r²SCAN+rVV10 predicts that BaCmAgPo3 (Cmcm) has a nearest neighbours (Ag–Po) of 2.88 Å, a nearest neighbours (Cm–Po) of 3.21 Å and a nearest neighbours (Ba–Po) of 3.55 Å.